Computed values

crystal	case	theory	Bader charge on V for defect charge state q = -3 [e]
LiNbO3-type lithium tantalate	vanadium incorporated on the Ta sublattice	r²SCAN	1.71